Crystal; Space group; System; Theory; Remark; Co-rich equilibrium activation enthalpy of diffusion via V_Co, with its most stable site as the zero of energy [eV]; Equilibrium activation energy Q for diffusion via Co vacancies in the Si-rich limit, measured from its lowest-energy site [eV]
CoSi2; Fm-3m, No. 225; dissolved W, chemical-potential range limited by precipitation of the pure elements or by vacancies forming spontaneously, without other compounds as competing phases; PBEsol on r²SCAN geometries; "the same calculation in r2SCAN missed its lab check; this route is in doubt"; 6.98; 3.08